With GGA-PBEsol, we obtain for MgZn2O3 [I-4m2] (+2.4% biaxial strain in the (001) plane) an ε_zz (z normal to the (001) plane) of -3.946 %. Calculations on W₆RhPt [P4/mmm, #123] (-1% biaxial strain parallel to (001)) with r²SCAN yield an ε_zz (z normal to the (001) plane) of 1.431 %. With GGA-PBEsol, we obtain for Y2AuCuSb4 [P-4m2] (+3% biaxial strain in the (001) plane) an ε_zz (z normal to the (001) plane) of -3.594 %. With GGA-PBEsol, we obtain for Ag₂InSn [P4/mmm, #123] (+2% biaxial strain parallel to (001)) an ε_zz (z normal to the (001) plane) of -2.373 %. With GGA-PBE, we obtain for EuTa2O6 [P4/mmm] (-0.8% biaxial strain in the (001) plane) an ε_zz (z normal to the (001) plane) of 0.469 %. Calculations on Cu₃AsSe₄ [I-42m, #121] (+1% biaxial strain parallel to (001)) with r²SCAN yield an ε_zz (z normal to the (001) plane) of -1.271 %. With GGA-PBEsol, we obtain for LiAgSe [P4/nmm, #129] (+2% biaxial strain parallel to (001)) an ε_zz (z normal to the (001) plane) of -1.691 %. With GGA-PBEsol, we obtain for Pb3S2Se [I4/mmm] (-0.5% biaxial strain in the (001) plane) an ε_zz (z normal to the (001) plane) of 0.099 %. Calculations on ZrTi₃O₈ [P-4m2, #115] (+1.2% biaxial strain parallel to (001)) with GGA-PBE yield an ε_zz (z normal to the (001) plane) of -1.542 %. Calculations on Ti2Rh3Co3 [P-4m2] (+0.5% biaxial strain in the (001) plane) with GGA-PBE yield an ε_zz (z normal to the (001) plane) of -0.556 %. With GGA-PBEsol, we obtain for LiMnAs [P4/nmm] (-0.5% biaxial strain in the (001) plane) an ε_zz (z normal to the (001) plane) of 0.328 %. Calculations on Ta3WMo4N4 [P4mm] (+0.75% biaxial strain in the (001) plane) with GGA-PBEsol yield an ε_zz (z normal to the (001) plane) of -0.576 %.